DFT results

α-tin(II) selenide in Pnma, #62 by rVV10 -> longest distance from Sn to its first shell of neighbours 2.853 Å
zirconium tin selenide ZrSnSe4, two-dimensional crystal by PBE+SOC -> work function 5.77 eV
orthorhombic SnGeO4 in Cmmm, #65, +1.5% axial strain in the [100] direction by PBE -> lattice constant a 6.625 Å, lattice constant b 6.659 Å, lattice constant c 3.066 Å, density 6.269 g/cm³, mean distance to the nearest neighbour 1.965 Å, shortest distance from Ge to its first shell of neighbours 1.940 Å
orthorhombic zirconium tantalum niobium nitride ZrTaNbN3 in Imm2, #44 by PET-OMAD-S (machine-learned potential) (remark: without LO-TO splitting) -> highest zone-center phonon frequency 611 cm⁻¹